First-principles data

When MgZnO2 in Pmn21 (-1% biaxial strain in the (001) plane) is calculated with rigid-ion Morse (force field), the volume per atom is 11.8 Å^3/atom.